First-principles data

formula & space group & system & functional & remark & result \\
\hline
orthorhombic HfSnS$_{3}$ & Pnma & point defect H$_{\mathrm{i}}$ & DD-RSH-CAM & - & trap level E$_{t}$ − E$_{v}$ (1+/1-) 1.45 eV; trap depth E$_{c}$ − E$_{t}$ (1+/1-) 0.37 eV \\
kesterite CZTSe & I$\bar{4}$ & point defect Zn$_{\mathrm{Cu}}$, on the 2a site, fractional coordinates 0, 0, 0 & r²SCAN with HSE06 band edges & - & trap level E$_{t}$ − E$_{v}$ (1+/0) 0.77 eV; trap depth E$_{c}$ − E$_{t}$ (1+/0) 0.01 eV \\
C-type scandium oxide & - & nearest-neighbor Si$_{\mathrm{Sc}}$–Si$_{\mathrm{Sc}}$ pair & r2SCAN & - & trap level E$_{t}$ − E$_{v}$ (3+/2+) -0.02 eV; trap level E$_{t}$ − E$_{v}$ (2+/0) 4.13 eV; trap level E$_{t}$ − E$_{v}$ (0/2-) 4.45 eV \\
orthorhombic Mg$_{2}$AsN$_{3}$ & Cmc2$_{1}$ & point defect V$_{\mathrm{N}}$, Wyckoff 8b, (x, y, z) = (0.15, 0.19, 0.41) & HSE06 & further charges may be stable & trap level E$_{t}$ − E$_{v}$ (1+/0) 3.47 eV; trap depth E$_{c}$ − E$_{t}$ (1+/0) 0.63 eV \\
baddeleyite-type hafnium oxide & - & nearest-neighbor Cu$_{\mathrm{i}}$–In$_{\mathrm{Hf}}$ pair & r2SCAN & the host may rearrange around In_Hf–Cu_i(-2) & trap level E$_{t}$ − E$_{v}$ (0/2-) 4.14 eV \\
beta-gallium oxide & - & nearest-neighbor Ti$_{\mathrm{Ga}}$–N$_{\mathrm{O}}$ pair & r2SCAN & - & trap level E$_{t}$ − E$_{v}$ (2+/1+) 0.32 eV; trap level E$_{t}$ − E$_{v}$ (1+/0) 0.97 eV \\
orthorhombic Mg$_{2}$(SeO$_{3}$)F$_{2}$ & Pnma & point defect F$_{\mathrm{i}}$ & r²SCAN with HSE06 band edges & - & trap level E$_{t}$ − E$_{v}$ (0/1-) 2.50 eV; trap depth E$_{c}$ − E$_{t}$ (0/1-) 4.30 eV \\
rhombohedral HgGa$_{4}$Sb$_{4}$Te & R3m & point defect V$_{\mathrm{Sb}}$, on the 3a site, fractional coordinates 0, 0, 0.05 & r²SCAN+rVV10 with HSE06 band edges & further charges may be stable & trap level E$_{t}$ − E$_{v}$ (0/1-) 0.09 eV; trap depth E$_{c}$ − E$_{t}$ (0/1-) 0.48 eV \\